{"compound": "the gas-phase dissociative ionization e⁻ + IrOBr2 → IrBr2⁺ + O + 2 e⁻", "method": "r2SCAN-D4//ωB97X-D3(BJ)", "remark": "not checked against measurements; a ground state's spin is unsure", "thermochemical threshold energy at 0 K [eV]": 14.07}
{"compound": "IrSi(011) (Si termination, axes b < a < c) with a NH adlayer", "system": "1.57 nm² cell", "method": "optB88-vdW//rev-vdW-DF2", "remark": "not checked against measurements; lies above a mixture of thinner and denser layers in rev-vdW-DF2", "mean formation energy per adsorbate (2.5 per nm², against NH3(g) and H2(g)) [eV]": 0.44, "mean formation energy per adsorbate (5.1 per nm², against NH3(g) and H2(g)) [eV]": 0.35, "mean formation energy per adsorbate (7.6 per nm², against NH3(g) and H2(g)) [eV]": 0.29}
{"compound": "surface reaction CH3CH_ads → CH3C_ads + H_ads on single-crystal Ir(111)", "method": "RPBE//rev-vdW-DF2", "remark": "not checked against measurements", "reaction energy (each species adsorbed separately) [eV]": -0.96}
{"compound": "gas-phase dissociation ZnMe2(OMe2) → ZnMe2 + Me2O", "method": "ωB97M-V//ωB97X-D3(BJ)", "remark": "not checked against measurements", "bond dissociation energy at 0 K [eV]": 0.25}
{"compound": "otherwise H-covered Ge(110)", "system": "reaction Al(CH3)3(g) → Al(CH3)2* + CH3* (dissociative adsorption) at two bonded surface atoms (bare Ge and bare Ge), 1.36 nm² cell", "method": "HSE06-D3(BJ)//r2SCAN+rVV10 with a ωB97M-V cluster correction", "remark": "not checked against measurements", "adsorption energy before reaction (negative if bound) [eV]": -0.77, "reaction energy (from the separated reactants to the product) [eV]": -2.01}
{"compound": "aqueous conversion of [Cu(HS)(H2O)] (linear, singlet) to [Cu(HS)(H2O)2] (T-shaped, singlet)", "system": "balanced by liquid water; ligand, in any protonation state: sulfide", "method": "ωB97M-V/SMD//B3LYP-D4 with 12 explicit outer waters and a learned potential's vibrations", "remark": "not checked against measurements; unsure by about 10 kJ/mol", "standard Gibbs energy change at 25 °C [kJ/mol]": 22.0}
{"compound": "isolated Nb⁰–Pt⁰ atom pair", "system": "lowest electronic state found, relative to the separate atoms", "method": "scalar-relativistic LDA", "remark": "not checked against measurements; lacks spin-orbit coupling, which matters here", "interaction energy (1.8 Å apart) [eV]": -2.882, "interaction energy (2 Å apart) [eV]": -5.869}
{"compound": "beta-Si3N4", "system": "C substituting for N, charge 0, spin 1/2, on the N site with 3 Si at a mean 1.73 Å, about C3h symmetry, nucleus: N with 3 Si at 1.73 to 1.74 Å, 2.88 Å from the atom with the most spin, mean of 6 alike", "method": "HSE06", "isotropic ¹⁴N hyperfine coupling a [MHz]": 2.24, "axial ¹⁴N hyperfine coupling b (A∥ = a + 2b) [MHz]": 0.82, "quadrupole coupling eQVzz/h of ¹⁴N [MHz]": -2.29, "field-gradient asymmetry η": 0.11, "net spin on the atom (in its Voronoi cell) [electrons]": 0.012, "net s spin on the atom (in its PAW sphere) [electrons]": 0.001}